According to r²SCAN, trigonal NaLiZnS2 (P3m1, #156) has a CBM effective mass of 0.23 m₀.
At the optB86b-vdW+U level, tetragonal Cu2CdSiSe4 (I-42m, #121) shows a CBM effective mass of 0.08 m₀.
At the GGA-PBEsol level, tetragonal YTaN2O (P4mm, #99) (at 5 GPa) shows a CBM effective mass of 0.20 m₀.
At the GGA-PBEsol level, Rb4In4As3P (P1) shows a CBM effective mass of 0.19 m₀.
According to LDA, α-CF4 (C2/c) (at 0.5 GPa) has a CBM effective mass of 1.45 m₀.
According to AK13, tellurite (TeO2) has a CBM effective mass of 0.70 m₀.
According to GGA-PBEsol, Pb3SnTe4 (C2/m) (-1% biaxial strain in the (001) plane) (remark: doubtful: the gap is so narrow that the bands may be inverted) has a CBM effective mass of 0.11 m₀.
At the GGA-PBEsol level, monoclinic Cu2B2SSe3 (C2, #5) (C2 order with 42% unlike pairs) (remark: doubtful: it relaxed to a cell whose proportions differ from the given one's by over 8%) shows a CBM effective mass of 0.42 m₀.
According to GGA-PBEsol, PbTeWO6 (P3) (remark: doubtful: two programs disagree under PBEsol) has a CBM effective mass of 1.28 m₀.
At the r²SCAN level, Ba2CaB6O12 (R-3) shows a CBM effective mass of 0.55 m₀.
At the rVV10 level, triclinic C10H6Br6N2O2 (P-1, #2) shows a CBM effective mass of 1.71 m₀.
At the SCAN level, Kr (Fm-3m) (+1% biaxial strain in the (111) plane) shows a CBM effective mass of 0.53 m₀. Experiment gives unstrained Kr (solid, Fm-3m) an electron mass of 0.5 m_e (from Wannier series of methyl iodide impurity, impurity absorption spectra).
According to GGA-PBEsol, tetragonal GeS2 (I-42d, #122) (+2% biaxial strain in the (100) plane, other dimensions held) has a CBM effective mass of 0.83 m₀.
According to HSE, ScBiO4 (Cmmm) (at 4 GPa) has a CBM effective mass of 0.29 m₀.
At the HSE06+D3(BJ) level, triclinic C4H8N10O8 (P-1, #2) (remark: doubtful) shows a CBM effective mass of 4.08 m₀.
According to LDA, trigonal CsAlAsH (P3m1, #156) (+1.6% biaxial strain in the (0001) plane) has a CBM effective mass of 0.17 m₀.
According to optB86b-vdW, monoclinic Sr2Al3GaSe8 (Pm, #6) has a CBM effective mass of 0.56 m₀.
At the SCAN level, monoclinic Ag4Cd2SnGeS8 (Pm, #6) shows a CBM effective mass of 0.14 m₀.
At the LDA level, Ba2Ca2Sb2Se (I4/mmm) shows a CBM effective mass of 0.20 m₀.
At the mTASK level, monoclinic YAgSSe (P2_1, #4) shows a CBM effective mass of 0.40 m₀.
According to r2SCAN+D3(BJ), rhombohedral C4F6 (R-3m, #166) (at 6 GPa) (remark: doubtful) has a CBM effective mass of 3.08 m₀.
At the GGA-PBEsol level, B6AlPSb6 (Imm2) shows a CBM effective mass of 0.32 m₀.
According to HSE, monoclinic B2SbAs (Cm, #8) (+1% uniaxial strain along [100]) has a CBM effective mass of 0.29 m₀.
According to r²SCAN, α-V2O5 (+1.5% shear strain between [001] and [010]) has a CBM effective mass of 2.75 m₀.
At the GGA-PBEsol level, Sr5N2Se2 (C2/m) (+1.5% biaxial strain in the (001) plane) shows a CBM effective mass of 0.23 m₀.
At the HSE level, Mg2GaVO6 (R3) (on the lattice of Mg2InVO6) shows a CBM effective mass of 1.23 m₀.
At the r²SCAN level, orthorhombic LuTiNO2 (Imma, #74) shows a CBM effective mass of 0.67 m₀.
At the r2SCAN+D3(BJ) level, Ag2UO4 (Cmmm) shows a CBM effective mass of 4.48 m₀.
At the r²SCAN level, Cs4TaNb3N8 (P-4) shows a CBM effective mass of 0.43 m₀.
At the mBJ level, tetragonal Y5AgSe8 (I-4, #82) shows a CBM effective mass of 1.02 m₀.
At the GGA-PBEsol level, tetragonal Ba3GeS4 (P4/mmm, #123) (on the lattice of Ba3SnS4) shows a CBM effective mass of 0.27 m₀.
At the r²SCAN level, tetragonal Ca4AsS2Cl (I4/mmm, #139) (remark: doubtful) shows a CBM effective mass of 0.43 m₀.